DFT results

simple cubic Sb by r2SCAN+D3(BJ) -> average vF 16.74 10⁵ m/s
L12 Nb₃Si by PBEsol -> average vF 3.004 10⁵ m/s
TlCd₃ in R-3m by LAK (remark: doubtful) -> average vF 9.788 10⁵ m/s
D022 Al₃V by PW91 -> average vF 2.106 10⁵ m/s
SnCuAg₂ in P3m1 by PBE+rVV10L (remark: doubtful) -> average vF 9.256 10⁵ m/s
InLi in R-3m by r2SCAN (remark: doubtful) -> average vF 8.855 10⁵ m/s
Au₂Y in P6/mmm, at a pressure of 3 GPa by LDA+U (remark: doubtful) -> average vF 5.339 10⁵ m/s
SnSb in P4/mmm, +0.75% strain applied along the [110] axis by PBE+D3(BJ) (remark: doubtful) -> average vF 11.71 10⁵ m/s
InAuSe₂ in P3m1 by optB88-vdW (remark: doubtful) -> average vF 3.669 10⁵ m/s
PbSr in Cmcm by r2SCAN (remark: doubtful) -> average vF 4.842 10⁵ m/s
Tl₃Lu in Pm-3m by PBE -> average vF 6.828 10⁵ m/s, isotropic shear modulus μ (Hill approximation) 12.45 GPa, E_Hill 34.18 GPa, stiffness matrix element C11 55.46 GPa, stiffness matrix element C12 39.43 GPa, stiffness matrix element C44 16.73 GPa
ZnNi in P-6m2 by LDA (remark: doubtful) -> average vF 4.370 10⁵ m/s
body-centered cubic Cd by r2SCAN+D3(BJ) (remark: doubtful) -> average vF 14.83 10⁵ m/s
NiAs-type ScTe, +3% biaxial strain parallel to (0001) by SCAN (remark: doubtful) -> average vF 3.773 10⁵ m/s
hexagonal close-packed Ti, uniaxial strain ∥ [1-100]: +1.5%, transverse dimensions constant by WC (remark: doubtful) -> average vF 2.484 10⁵ m/s
AuPd in R-3m by PBEsol -> average vF 5.069 10⁵ m/s
AuCu3-type In₃Sc, -1.5% biaxial strain parallel to (111) by r2SCAN (remark: doubtful) -> average vF 6.021 10⁵ m/s
SbAlPAs in Pmm2 by PBE (remark: doubtful) -> average vF 6.239 10⁵ m/s
Bi₂SnPb in P-6m2 by WC -> average vF 7.136 10⁵ m/s
PtPdAsI in P3m1 by PBE (remark: doubtful) -> average vF 3.368 10⁵ m/s
SnSbBr in P3m1 by r2SCAN -> average vF 3.038 10⁵ m/s
AuCu₂Ag in P3m1, using the AgCu₂In cell parameters by vdW-DF-cx -> average vF 10.94 10⁵ m/s
Al₂CuAg in R3m by r2SCAN (remark: doubtful) -> average vF 8.591 10⁵ m/s
InAlAs2 in P-6m2 by PW91 -> average vF 4.015 10⁵ m/s